crystal, space group, system, functional, remark, (+/0) CTL above the VBM [eV], (+/0) CTL below the CBM [eV]
delafossite AgO2Rh, #166, F replacing O (FO), r2SCAN with HSE06 band edges, further charges may be stable, 2.06, 0.04